Task: estimate the r2SCAN result for PuBe2TlF8 (space group R-3, rhombohedral).
Answer: ΔEf -3.41 eV/atom

Task: estimate the r2SCAN result for SmAuSn (space group P63mc).
Answer: ΔEf -0.94 eV/atom

Q: What does r2SCAN+rVV10 give for PrNa3Cl6 (space group R3, rhombohedral)?
A: The ΔEf is -2.34 eV/atom.

Q: What does r2SCAN give for Pt5Pd5Ca2 (space group Pmmm, orthorhombic)?
A: The ΔEf is -0.52 eV/atom.

Task: estimate the r2SCAN+rVV10 result for La6SbAs2P3 (space group C2/m, monoclinic).
Answer: ΔEf -1.75 eV/atom

Q: What does r2SCAN give for Ga2Ta4C (space group Pbam, orthorhombic)?
A: The ΔEf is -0.38 eV/atom.

Q: What does r2SCAN+rVV10 give for C8H8FNO (space group Cc)?
A: The ΔEf is -0.29 eV/atom.

Task: estimate the r2SCAN+rVV10 result for LiPb2InI6 (space group R3).
Answer: ΔEf -0.76 eV/atom